Computed values

(100) surface of Si0.5Ge0.5, reconstructed p(2×2) with buckled dimers and initially bare, after adsorbing 1.6 Cl per square nanometre, reaction 1/2 Cl2(g) → Cl(surface), periodic surface cell, 1.23 nm² in area by r2SCAN+rVV10 (remark: this method missed its lab check on metals; one random arrangement of the alloy) → mean reaction energy between zero coverage and this coverage -2.57 eV
bare Ir(100) following oxygen adsorption, 3.4 × 10¹⁴ cm⁻² O added, reaction H2O(g) → O(surface) + H2(g), periodic surface cell, 1.18 nm² in area by RPBE//r2SCAN+rVV10 (remark: r2SCAN+rVV10 missed its lab check) → mean reaction energy between zero coverage and this coverage 0.68 eV
initially bare rutile SnO2(110), after replacing 2.3 O per nm² by S, reaction O(surface) + 1/2 S2(g) → S(surface) + 1/2 O2(g), periodic surface cell, 1.29 nm² in area by rev-vdW-DF2//r2SCAN+rVV10 (remark: not checked against measurements; sensitive to the slab's thickness) → mean reaction energy between zero coverage and this coverage 1.04 eV
initially bare rutile GeO2(110), after replacing 3.7 O per nm² by S, reaction O(surface) + 1/2 S2(g) → S(surface) + 1/2 O2(g), periodic surface cell, 1.07 nm² in area by rev-vdW-DF2//r2SCAN+rVV10 (remark: not checked against measurements; a rebuilt layer, which a real surface needn't reach; sensitive to the slab's thickness) → mean reaction energy between zero coverage and this coverage 1.74 eV
I-adsorbed TiN(100) (θ = 8.4 I/nm², initially adsorbate-free surface), reaction HI(g) → I(surface) + 1/2 H2(g), periodic surface cell, 0.71 nm² in area by r2SCAN+rVV10 (remark: not checked against measurements) → mean reaction energy between zero coverage and this coverage -1.30 eV
initially bare Pd(100), after adsorbing 3.3 Cl per nm², reaction Cl(g) → Cl(surface), 1.21 nm² cell by RPBE//r2SCAN+rVV10 (remark: r2SCAN+rVV10 missed its lab check; its electronic state is in doubt; r2SCAN+rVV10's magnetism here may be an artefact) → mean reaction energy between zero coverage and this coverage -2.80 eV
AlN(10-10) with one OH on each top Al and one H on each top N, after 1.1 OH per nm² are replaced by Br, reaction OH(surface) + HBr(g) → Br(surface) + H2O(g), periodic surface cell, 0.93 nm² in area by r2SCAN+rVV10 (remark: not checked against measurements; the starting surface has a lower form) → mean reaction energy between zero coverage and this coverage -0.18 eV
rearranged form of hydroxylated tetragonal SrTiO3(001), SrO-ended, with OH that bridge two Sr and lattice OH, after adsorbing 0.8 HCl per nm², reaction HCl(g) → HCl(surface, split or whole), 1.21 nm² cell by rev-vdW-DF2//r2SCAN+rVV10 (remark: not checked against measurements; a rebuilt layer, which a real surface needn't reach) → mean reaction energy between zero coverage and this coverage -1.91 eV
initially bare α-Al2O3(0001), after replacing 10.2 O per nm² by S, reaction O(surface) + H2S(g) → S(surface) + H2O(g), periodic surface cell, 1.37 nm² in area by RPA@PBEsol//r2SCAN+rVV10 (remark: not checked against measurements; a rebuilt layer, which a real surface needn't reach) → mean reaction energy between zero coverage and this coverage 0.87 eV
rearranged hydroxylated hexagonal La2O3(0001) surface with OH groups, after substitution of Cl for 2.5 OH per nm², reaction OH(surface) + 1/2 Cl2(g) → Cl(surface) + 1/2 O2(g) + 1/2 H2(g), periodic surface cell, 1.20 nm² in area by HSE06//r2SCAN+rVV10 (remark: not checked against measurements; a rebuilt layer, which a real surface needn't reach) → mean reaction energy between zero coverage and this coverage 0.50 eV
rearranged form of fluorinated wurtzite ZnO(10-10), with F, after adsorbing 0.7 HF per nm², reaction HF(g) → HF(surface, split or whole), 1.34 nm² cell by RPBE//r2SCAN+rVV10 (remark: not checked against measurements; a rebuilt layer, which a real surface needn't reach) → mean reaction energy between zero coverage and this coverage -0.26 eV
initially bare NbN (100) (7.7 nm⁻² N → O), reaction N(surface) + 1/2 O2(g) → O(surface) + 1/2 N2(g), periodic surface cell, 0.78 nm² in area by r2SCAN+rVV10 (remark: not checked against measurements; a rebuilt layer, which a real surface needn't reach) → mean reaction energy between zero coverage and this coverage -1.96 eV